Crystal; Functional; Result
P42/nmc ZrO2(001) on P3121 Te(10-10); r2SCAN+rVV10 with HSE06 band edges; "VBO (ZrO2 − Te) -3.48 eV; CBO (ZrO2 − Te) 1.80 eV"
hexagonal BeO(10-10) on top of rock-salt LiI(110), coincidence cell 4; r2SCAN+rVV10 with HSE06 band edges; "VBO (BeO − LiI) -2.85 eV; CBO (BeO − LiI) 1.78 eV"
Fm-3m PbSe(100) on P-421m BaS3(001); r2SCAN+rVV10 with HSE06 band edges; "VBO (PbSe − BaS3) 1.86 eV; CBO (PbSe − BaS3) -0.281 eV"
antifluorite Na2O(110) on top of trigonal Cs2PtC2(10-10), coincidence cell 2; r2SCAN+rVV10 with HSE06 band edges; "VBO (Na2O − Cs2PtC2) -2.26 eV; CBO (Na2O − Cs2PtC2) -0.180 eV"
trigonal CaI2(0001) on top of trigonal BaMg2P2(0001), coincidence cell 2; r2SCAN+rVV10 with HSE06 band edges; "VBO (CaI2 − BaMg2P2) -2.69 eV; CBO (CaI2 − BaMg2P2) -0.164 eV"
I-42d CuInTe2(110) on F-43m ZnTe(110); r2SCAN+rVV10 with HSE06 band edges; "VBO (CuInTe2 − ZnTe) 0.390 eV; CBO (CuInTe2 − ZnTe) -0.813 eV"
monoclinic Ag2SiS3(001) on top of monoclinic ZrO2(11-1); r2SCAN+rVV10 with HSE06 band edges; "VBO (Ag2SiS3 − ZrO2) 2.28 eV; CBO (Ag2SiS3 − ZrO2) -0.417 eV"
cubic CsF(100) on top of tetragonal Ba2SnO4(001); r2SCAN+rVV10 with HSE06 band edges; "VBO (CsF − Ba2SnO4) -2.79 eV; CBO (CsF − Ba2SnO4) 0.132 eV"